PET-OMat-S (machine-learned potential) gives TaV3Pd4 (I4mm) a bulk modulus of 181 GPa.